DFT results

| Crystal | Space group | Method | Calculated E$_g$ [eV] |
|---|---|---|---|
| CuMnF$_4$ | C2/m, #12 | r²SCAN+rVV10 | 0.34 |